reaction Al(C2H5)2(EtCp)* → Al(C2H5)(EtCp)* + C2H5* on Al/Co-terminated CoAl(110); optB88-vdW//rev-vdW-DF2 (remark: the same calculation in rev-vdW-DF2 missed its lab check; an adsorbate's ring lies on the surface, and has nearly left its metal); activation barrier from the adsorbed reactant: 0.05 eV
bare Cu(100) slab, surface Cu atom (bonded to 8 Cu, and to C and Ru of the adsorbate; 0.1 Å above the adsorbate-free surface's top heavy atom) beside intact adsorbed Ru(EtCp)2, coverage 0.99 per nm²; r²SCAN on r²SCAN+rVV10 geometries (remark: partly dissociated, with a bond stretched by over 18%); Bader charge of Cu (ground state): 0.12 e; Bader charge of Cu (with the core hole, counting its charge): 0.61 e
gaseous BH2(NHMe), name: (methylamino)borane; binary-encounter-Bethe (BEB) theory on G0W0 levels//ωB97X-D3(BJ) (remark: not checked against measurements); total electron-impact ionization cross section at 12 eV: 0.156 Å²; total electron-impact ionization cross section at 15 eV: 0.884 Å²; total electron-impact ionization cross section at 20 eV: 2.70 Å²; total electron-impact ionization cross section at 30 eV: 5.43 Å²; total electron-impact ionization cross section at 50 eV: 7.64 Å²; total electron-impact ionization cross section at 70 eV: 8.10 Å²
Ni (Fm-3m), unsupported 1.1-nm-thick nanosheet with (110) faces, made, 9 atomic layers, 300 K, current along [1-10]; PBEsol (remark: not checked against measurements); ballistic conductance per width: 22.7 G₀/nm; ballistic conductance per cross-sectional area: 1.60 ×10¹⁵ S/m²; ratio to the bulk's ballistic conductance per area: 0.840; ratio to the bulk's conductivity (at the same constant relaxation time): 0.799; share of the ballistic conductance in the majority spin channel: 35 %
α-cristobalite SiO2(101) at a single-silanol coverage of 4.9 groups/nm², etch step (*NH)Si(CH3)3 + HF(g) + H2O(g) → *NH2 + H2O(g) + SiF(CH3)3(g) (HF breaking the last Si-N back bond, with H2O as the proton's relay), 1.63 nm² cell; HSE06-D3(BJ)//r²SCAN+rVV10 (remark: not checked against measurements; a proton is already shared or passed in the adsorbed state); co-adsorption energy of both molecules before reaction (negative if bound): -1.49 eV
F at the Σ11 (113)[1-10] symmetric tilt grain boundary of fcc Al, most stable site, one solute atom per 0.93 nm²; r2SCAN; shortest F-Al distance from the solute: 1.81 Å; Bader charge of the F solute: -1.03 e; Voronoi volume of the F solute: 16.3 Å³
layered hexagonal ZnO, held flat, with Y substituted on 4.17% of cation sites and 2.08% of cation sites left vacant for charge compensation, stress-free, one quasi-random Zn45Y2O48 cell; r²SCAN+rVV10 (remark: not checked against measurements); lattice constant a: 3.432 Å; lattice constant c: 4.423 Å
(2×1)-reconstructed silicon (100) surface with one fluorine atom bonded to each dimer atom, one impact of a neutral 25 eV Kr atom, incident along the normal, aimed at a point 0.1 Å from the highest Si atom, on a line that passes 0.59 Å from F 1.5 Å above the top and 0.10 Å from Si at the top, slab at 0 K; RPBE on r²SCAN geometries (remark: not checked against measurements; one trajectory, not a mean); lasting energy change (of the relaxed slab and whatever left it, at rest, over the untouched slab and the free projectile): 6.21 eV